Formula & System & Theory & Remark & Result \\
\hline
bare Co(0001) facet & reaction OMe* + H* → MeOH (ligand's removal by adsorbed hydrogen; following MeOH → OMe* + H*), surface supercell of 0.84 nm² & r2SCAN+rVV10 & - & d(H–O) at the TS (bond formed) 1.22 Å; TS bond length r(H–Co), shortest of 3 bonds broken in the reaction 1.89 Å; TS bond length r(H–Co), longest of 3 bonds broken in the reaction 3.97 Å; TS bond length r(O–Co), shortest of 3 bonds broken in the reaction 2.15 Å; TS bond length r(O–Co), longest of 3 bonds broken in the reaction 2.17 Å; lower bound on ν‡ (imaginary mode, absolute value) 1157 cm-1 \\
bare Pd(111) facet & reaction H2O → OH* + H* (dissociative adsorption), surface supercell of 1.05 nm² & r2SCAN+rVV10 & r2SCAN+rVV10's magnetism here may be an artefact & d(H–O) at the TS (bond cleaved) 1.63 Å; lower bound on ν‡ (imaginary mode, absolute value) 707 cm-1 \\